{"formula": "AgCuMgSnTe4", "sg": "I-4, #82", "xc": "r2SCAN meta-GGA", "atomic volume [Å³ per atom]": 32}
{"formula": "Au2BiIn2Sb", "sg": "P-4m2, #115", "case": "(001) biaxial strain, ε = +1%", "xc": "r2SCAN meta-GGA", "atomic volume [Å³ per atom]": 26}
{"formula": "Zr3Pd4Bi2As2", "sg": "I-42m", "xc": "PET-OMAD-S (machine-learned potential)", "C44 [GPa]": 37.99, "highest Gamma-point phonon wavenumber of the calculated cell [cm-1]": 227.9, "ΔH_mix relative to Zr3Pd4As4 (I-42m) and Zr3Pd4Bi4 (I-42m) [meV per atom]": 36.95, "isotropic Poisson ratio (VRH)": 0.357, "longitudinal sound velocity vl (polycrystalline) [km s⁻¹]": 4.122, "vt (polycrystal) [km s⁻¹]": 1.942}
{"formula": "Si5C", "sg": "P3m1", "case": "on the lattice of Ge5C", "xc": "r2SCAN meta-GGA", "lowest q = 0 optical phonon frequency ν_opt (minus sign if imaginary) [cm-1]": 120.4}
{"formula": "As2BeSi", "sg": "Pna21, #33", "xc": "SevenNet-0 (machine-learned potential)", "bulk elastic modulus [GPa]": 68}
{"formula": "S2Sc3", "sg": "R-3m, #166", "case": "uniaxially strained by +1.2% along [0001]", "xc": "DFT-LDA", "atomic volume [Å³ per atom]": 18}
{"formula": "CsH2KPt", "sg": "R3m, #160", "case": "lattice fixed to that of CsRbPtH2", "xc": "HSE06 hybrid DFT", "theoretical minimum vertical band gap [eV]": 3.264}
{"formula": "Cd2Zn2S3Te", "sg": "R3m", "case": "-2% biaxial strain in the (0001) plane", "xc": "SG4", "energy relative to the unstrained structure [meV per atom]": 6.449, "average of the two in-plane principal stresses (tension taken as positive) [GPa]": -2.058}
{"formula": "CoFeGe2Sc", "sg": "I-4m2, #119", "case": "under biaxial strain of -2.25% in the (001) plane, other dimensions fixed", "xc": "MACE-MPA-0 (machine-learned potential)", "lowest q = 0 optical phonon frequency ν_opt (minus sign if imaginary) [cm-1]": 113.4}
{"formula": "In2GaAl2N5", "sg": "R3m", "xc": "PET-MAD-S 1.6 (machine-learned potential)", "lowest q = 0 optical phonon frequency ν_opt (minus sign if imaginary) [cm-1]": 61.87, "direction-averaged lattice contribution to the thermal conductivity at room temperature [W m⁻¹ K⁻¹]": 61.68, "κL perpendicular to c at room temperature [W m⁻¹ K⁻¹]": 79.07, "average lattice thermal conductivity of the isotopically pure crystal at room temperature [W m⁻¹ K⁻¹]": 63.62}
{"formula": "CdCsP", "sg": "P-6m2, #187", "xc": "DFT (PBEsol)", "C33 [GPa]": 44.05, "C44 [GPa]": 12.35, "isotropic Poisson ratio (VRH)": 0.251, "longitudinal sound velocity vl (polycrystalline) [km s⁻¹]": 3.443, "vt (polycrystal) [km s⁻¹]": 1.986, "Debye temperature ΘD from the average sound velocity [K]": 207.8}
{"formula": "AlPtZn2", "sg": "P4/mmm, #123", "xc": "MACE-MPA-0 (machine-learned potential)", "Debye temperature ΘD from the average sound velocity [K]": 257.4}
{"formula": "Ag2KRbTe4Zr", "sg": "P2, #3", "xc": "SevenNet-l3i5 (machine-learned potential)", "shear modulus (VRH average) [GPa]": 4.72, "E_Hill [GPa]": 12.85, "isotropic Poisson ratio (VRH)": 0.361, "longitudinal sound velocity vl (polycrystalline) [km s⁻¹]": 2.126, "vt (polycrystal) [km s⁻¹]": 0.992, "Debye temperature ΘD from the average sound velocity [K]": 100.5}
{"formula": "AgGaP2S4Se2", "sg": "P1, #1", "xc": "r2SCAN+D3(BJ)", "highest Gamma-point phonon wavenumber of the calculated cell [cm-1]": 555.4, "ΔH_mix relative to AgGaP2S6 (C2) and AgGaP2Se6 (C2) [meV per atom]": 3.051}
{"formula": "Al2AsGaInP3", "sg": "Pm, #6", "xc": "r2SCAN meta-GGA", "remark": "without LO-TO splitting", "highest Γ-point phonon frequency [cm-1]": 428}
{"formula": "IrMgTlZr", "sg": "F-43m, #216", "xc": "r2SCAN+rVV10", "formation energy from the elements [eV atom⁻¹]": -0.3}
{"formula": "ZrTaAg", "sg": "P4/nmm", "xc": "PET-OMAD-S (machine-learned potential)", "C44 [GPa]": 59.42, "isotropic Poisson ratio (VRH)": 0.340, "longitudinal sound velocity vl (polycrystalline) [km s⁻¹]": 4.096, "vt (polycrystal) [km s⁻¹]": 2.016, "Debye temperature ΘD from the average sound velocity [K]": 254.2}
{"formula": "Ca4O5Zn", "sg": "I4, #79", "case": "+5.4% [001]/[110] shear strain", "xc": "HSE06 hybrid DFT", "average nearest-neighbor distance [angstrom]": 2.241, "distance from zinc to the closest atom in its first coordination shell [angstrom]": 2.048, "first-shell Zn bond distance (max.) [angstrom]": 2.293}
{"formula": "AgW5", "sg": "Cmmm, #65", "case": "(001) biaxial strain, ε = -2%", "xc": "EAM (force field)", "lowest q = 0 optical phonon frequency ν_opt (minus sign if imaginary) [cm-1]": 115.3}
{"formula": "delafossite copper(I) gallium oxide", "sg": "R-3m, #166", "case": "uniaxial strain ∥ [0001]: +1.6%, transverse dimensions constant", "xc": "DFT-LDA", "lowest q = 0 optical phonon frequency ν_opt (minus sign if imaginary) [cm-1]": 135.6, "mean clamped-ion dielectric constant": 6.026, "n∞ (orientational average)": 2.455, "birefringence (ne − no)": -0.293}
{"formula": "AgAuIn4", "sg": "P4/mmm, #123", "xc": "optB86b-vdW", "D(E) averaged from about 0.2 eV below to about 0.2 eV above EF [states/eV per atom]": 0.354}
{"formula": "cesium hexafluoroaurate(V) (CsAuF6)", "sg": "R-3, #148", "xc": "DFT (PBEsol)", "static k value": 5}
{"formula": "CaGa2Se2Te2", "sg": "C2, #5", "xc": "DFT (PBEsol)", "bulk elastic modulus [GPa]": 17}
{"formula": "titanium disulphide (TiS2)", "sg": "Pbca, #61", "xc": "HSE06 hybrid DFT", "theoretical minimum vertical band gap [eV]": 1.192}